Crystal; Symmetry; Case; Functional; Remark; IP [eV]; experimental value
InRbTe₂ (101) surface; I4/mcm, No. 140; 8.5 Å thick film; HSE06@PBE; -; 5.11; -
high-temperature clinoenstatite (MgO₃Si); -; (001) surface, 7.4 Å thick film; revPBE; -; 5.67; -
rocksalt HNa (110) surface; -; 6.8 Å thick film; HSE06; -; 4.94; -
AlP; -; (110) film, about 8 Å thick, with Sb for the outermost P; r2SCAN+D4; -; 4.58; -
A-type Y2O3; P-3m1; (11-20) surface, 7.3 Å film; HSE06@PBE; -; 5.59; -
ordered In₀.₄Ga₀.₄Al₀.₂P (112̄0) surface; R3m, No. 160; 6.0 Å thick film; PBE; -; 5.41; -
ordered Ga₀.₈Al₀.₂P (010) surface; Imm2, No. 44; 9.7 Å thick film; SCAN; -; 5.74; -
tetragonal HfO₂ (100) surface; -; 3.6 Å thick film; PBE; -; 6.05; -
ZrSSe; Cm; sheet, 2 layers; r2SCAN; doubtful; 6.35; -
AlGaO3; R3c; (11-20) surface, 4.9 Å film; LDA; -; 7.11; -
ordered Sn₀.₅Ge₀.₅Se; Pmc2₁, No. 26; freestanding sheet, 1 ML; PBE; doubtful; 4.74; -
ordered Zn₀.₂₅Cd₀.₇₅Se; I4̄2m, No. 121; freestanding sheet, 2-layer-thick film; rVV10; -; 5.94; -
O₃SnZn (001) surface; C2/m, No. 12; 12.0 Å thick film; optB86b-vdW+U; -; 7.93; -
CGeSiSn (112̄0) surface; P3m1, No. 156; 7.5 Å thick film; PBE+rVV10L; -; 4.59; -
O₅Ta₂ (010) surface; Cmmm, No. 65; 6.5 Å thick film; PBE; -; 5.63; -
InAl2P2As; Imm2; (100) surface, 4.0 Å film; PBEsol; -; 5.69; -
Ga3AsSb2; Imm2; (100) surface, 4.2 Å film; PBEsol; -; 4.98; -
PtS₂Se₂Sn; Pm, No. 6; freestanding sheet, 1 ML; LDA; doubtful; 5.60; -
ilmenite NaO₃Sb (112̄0) surface; R3̄, No. 148; 10.7 Å thick film; LDA; -; 7.29; -
LiNa₂O₆Rh₃ (010) surface; C2/m, No. 12; 9.4 Å thick film; r2SCAN; -; 3.63; -
Se₂Zr; -; freestanding sheet; RPBE; -; 5.39; -
AgOPTh (100) surface; P4/nmm, No. 129; 9.9 Å thick film; r2SCAN; -; 3.21; -
ordered Ga₀.₈Al₀.₂Sb (100) surface; Imm2, No. 44; 8.7 Å thick film; PBEsol+D3; -; 4.65; -
beta-Ge3N4; P63/m; (0001) surface, 4.6 Å film; PBEsol; -; 6.14; -
ordered ZnS₀.₅Se₀.₅ (112̄0) surface; R3m, No. 160; 7.8 Å thick film; PBEsol; -; 5.86; -
2H-S₂Sn; -; freestanding sheet, 2-layer-thick film; r2SCAN; -; 7.06; S2Sn (P-3m1): ionisation energy = 6.44 eV (single crystal, 300 K, slight surface contamination, possible band bending, XPS)
alpha-NaS (101̄0) surface; -; 17.6 Å thick film; PBE; -; 3.60; -
CuS₂Sc (112̄0) surface; P3m1, No. 156; 7.4 Å thick film; PBE; -; 4.99; -
Sb2Te3; R-3m; sheet, 2 layers; PBE+D3; -; 4.63; -
ordered Mg₀.₅Zn₀.₅O (010) surface; Cm, No. 8; 4.9 Å thick film; PBE; -; 5.61; -
AlAsIn₂Sb₂ (112̄0) surface; P3m1, No. 156; 4.4 Å thick film; PBE; -; 4.95; -
GeSSn₂Te₂ (112̄0) surface; P3m1, No. 156; 8.4 Å thick film; r2SCAN; -; 4.73; -